DFT results

Formula  Space group  System  Method  Remark  E_surf [J/m^2]  experimental value
ZnGa4Al5  P2/m  (110) surface, 8.1 Å film  LDA  doubtful: it includes the strain energy of another functional's geometry  0.85  -
Fe3Ir  Pmmn  (100) surface, 8.0 Å film  PET-OMat-S (machine-learned potential)  -  2.21  -
MgAg2TeSe4  Imma  (110) slab, 5.6 Å thick film  r2SCAN  doubtful: it includes the strain energy of another functional's geometry  0.19  -
Ba2Sr4Bi3O2  I4/mmm  (100) slab, 7.6 Å thick film  HSEsol  doubtful: it includes the strain energy of another functional's geometry  0.66  -
ordered GaP0.5Sb0.5  P3m1  (11-20) slab, 10.2 Å thick film  SCAN+rVV10  doubtful: it includes the strain energy of another functional's geometry  0.55  -
KCNSe  P21/c  (010) slab, 7.5 Å thick film  r2SCAN+D3(BJ)-ATM  -  0.19  -
RuIrO4  Cmmm  (010) slab, 6.3 Å thick film  SevenNet-l3i5 (machine-learned potential)  -  0.99  -
CdZn2STe2  Imm2  (100) slab, 12.6 Å thick film  PET-OMAD-S (machine-learned potential)  -  0.25  -
Ti3CoSi2  Pnnm  (100) slab, 12.6 Å thick film  AM05  doubtful: it includes the strain energy of another functional's geometry  2.65  -
ordered Mg0.5Zn0.5O  Pna21  (100) slab, 5.7 Å thick film  r2SCAN  -  1.25  -
Pb5CdS6  P-3m1  (10-10) surface, 10.7 Å film  r2SCAN+rVV10+SOC  doubtful: it includes the strain energy of another functional's geometry  0.55  -
Cs2PbCl2Br2  I4/mmm  (100) slab, 11.2 Å thick film  LDA  doubtful: it includes the strain energy of another functional's geometry  0.15  -
YScAu2Ga2  P-3m1  (11-20) slab, 6.6 Å thick film  HSE06  doubtful: it includes the strain energy of another functional's geometry  1.56  -
RhAg8  I4/mmm  (001) slab, 6.1 Å thick film  vdW-DF-C09  doubtful: it includes the strain energy of another functional's geometry  1.57  -
NiAgCu4  P-3m1  (11-20) slab, 7.8 Å thick film  PBEsol  -  1.66  -
Ag8Al  I4/mmm  (100) slab, 8.5 Å thick film  HISS  doubtful: it includes the strain energy of another functional's geometry  0.98  -
ordered Cd0.2Hg0.4Zn0.4Te  I-4m2  (100) slab, 8.9 Å thick film  r2SCAN  -  0.22  -
TaMo2CN2  P-6m2  (11-20) slab, 5.8 Å thick film  r2SCAN+SOC  doubtful: it includes the strain energy of another functional's geometry  3.08  -
NiCu5Al6  Cmmm  (010) slab, 18.5 Å thick film  r2SCAN+rVV10  -  1.17  -
K2Na2HgAs2  R-3m  (11-20) slab, 10.6 Å thick film  PET-OMAD-S (machine-learned potential)  -  0.26  -
Sr2Pd  I4/mcm  (101) surface, 5.1 Å film  r2SCAN+SOC  doubtful: it includes the strain energy of another functional's geometry  0.46  -
Sc4PdGa3  P4/mmm  (110) slab, 9.4 Å thick film  r2SCAN  -  1.29  -
D022 TaNi3  -  (100) slab, 7.2 Å thick film  PBEsol  -  3.08  -
RhCo2Ni2Al5  P4/mmm  (101) slab, 8.4 Å thick film  r2SCAN  doubtful  2.54  -
Hf2PSe  R3m  (11-20) slab, 7.2 Å thick film  PET-MAD-S 1.6 (machine-learned potential)  -  1.44  -
CdO  P63/mmc  (0001) slab, 4.7 Å thick film  LDA  -  0.67  CdO (Fm-3m): mean surface energy = 0.5 J/m² (rough surface enthalpy from heat of dissolution of powder, heat of solution calorimetry)
Ni5Ga2Si  I4/mmm  (100) slab, 3.6 Å thick film  r2SCAN  -  1.76  -
BaGa2Ge2  Cmcm  (010) surface, 10.7 Å film  HSE06  doubtful: it includes the strain energy of another functional's geometry  0.70  -
Zr6NO2  Pnnm  (001) slab, 19.4 Å thick film  vdW-DF2  doubtful: it includes the strain energy of another functional's geometry  1.53  -
KTl2Br3  Immm  (010) slab, 9.8 Å thick film  r2SCAN+SOC  doubtful: it includes the strain energy of another functional's geometry  0.12  -
Mg2CdHgTe4  P3m1  (11-20) surface, 4.6 Å film  r2SCAN  -  0.24  -
MoNi2Cu  P4/mmm  (110) surface, 7.3 Å film  SevenNet-0 (machine-learned potential)  -  2.25  -